Crystal; Symmetry; Functional; Result
Fe3Si; Fm-3m; MACE-MPA-0 (machine-learned potential); lowest optical phonon at the zone centre (negative if imaginary) 191.6 cm⁻¹
Sn2PbSi; C2; MS0; calculated band gap 0.00 eV